Computed values

[r2SCAN on r2SCAN+rVV10 geometries] freestanding HfO2 membrane with (111) faces and 5 cation layers, derived from the polar oIII polymorph (Pca2_1), bulk P along [001], H2O surface density of 1 per 45 Å² on each of the two faces (remark: not checked against measurements; includes the effect of the field from its faces' net charge): surface excess energy per unit area relative to the parent crystal and gaseous H2O at 0 K, averaged over both sides = 0.920 J/m2, excess energy over the bulk monoclinic (P21/c) polymorph and free H2O molecules at 0 K = 319.6 meV per cation
[r2SCAN on r2SCAN+rVV10 geometries] freestanding ZrO2 membrane with (011) faces and 8 cation layers, derived from the polar oIII polymorph (Pca2_1), c is the polar axis, 1 O per 38 Å² exchanged for F on each surface (2 F per O), faces assigned from the as-cleaved polarization (remark: not checked against measurements; the film left that phase as it relaxed, and what it became depends on the search): surface excess energy per unit area, averaged over the top and bottom surfaces and referenced to the crystal and free HF and H2O at 0 K = 0.383 J/m2, total energy referenced to the monoclinic (P21/c) bulk crystal and isolated HF and H2O at T = 0 K = 163.0 meV per cation, difference in vacuum energy level, positively poled face minus negatively poled face = -0.11 eV
[HSE06 on r2SCAN+rVV10 geometries] a free-standing (001) film of 2 cation layers cut from polar orthorhombic (Pca21) Hf0.5Zr0.5O2, polar axis c, Hf and Zr in alternate planes, in-plane lattice relaxed, with areas as cut, bare, faces named by its polarization as cut (remark: not checked against measurements; the film left that phase as it relaxed, and what it became depends on the search): surface excess energy per unit area relative to the parent crystal, averaged over both sides = 0.637 J/m2, E_rel (reference: bulk monoclinic P21/c) = 593.1 meV per cation, difference in vacuum energy level, positively poled face minus negatively poled face = 0.00 eV